DFT results

[DFT-r2SCAN] Ti2NbRe (space group F-43m): largest site-resolved magnetic moment = 1.13 μB, net magnetization = 0.44 T, absolute value of the spin polarization at E_F = 9 %, ferromagnetic stabilization energy relative to the lowest competing magnetic order = 30.8 meV per magnetic atom
[r2SCAN+U] Na2PbNiO4 (space group #12): largest site-resolved magnetic moment = 1.71 μB, net magnetization = 0.08 T, ferromagnetic stabilization energy relative to the lowest competing magnetic order = -13.3 meV per magnetic atom
[r2SCAN+U] MgVSiO4 (space group #62): largest site-resolved magnetic moment = 2.24 μB, net magnetization = 0.00 T, ferromagnetic stabilization energy relative to the lowest competing magnetic order = -112 meV per magnetic atom
[DFT-r2SCAN] Ba2PdO2F2 (space group #139) (remark: the magnetic order is undecided): largest site-resolved magnetic moment = 0.09 μB, net magnetization = 0.02 T, absolute value of the spin polarization at E_F = 43 %
[r2SCAN+U] Mg2FeF6 (space group #136) (remark: the magnetic order is undecided): largest site-resolved magnetic moment = 3.48 μB, net magnetization = 0.46 T, ferromagnetic stabilization energy relative to the lowest competing magnetic order = 0.0 meV per magnetic atom
[DFT-r2SCAN] CaRh3CuZn (space group #187): largest site-resolved magnetic moment = 0.44 μB, net magnetization = 0.16 T, absolute value of the spin polarization at E_F = 44 %, ferromagnetic stabilization energy relative to the lowest competing magnetic order = 9 meV per magnetic atom
[DFT-r2SCAN] Nb5VBi (space group P4/nmm): largest site-resolved magnetic moment = 0.73 μB, net magnetization = 0.00 T, absolute value of the spin polarization at E_F = 0.00 %, ferromagnetic stabilization energy relative to the lowest competing magnetic order = -8 meV per magnetic atom
[DFT-r2SCAN] VCoGa2 (space group Pnma): largest site-resolved magnetic moment = 1.80 μB, net magnetization = 0.00 T, absolute value of the spin polarization at E_F = 0.00 %, ferromagnetic stabilization energy relative to the lowest competing magnetic order = -52 meV per magnetic atom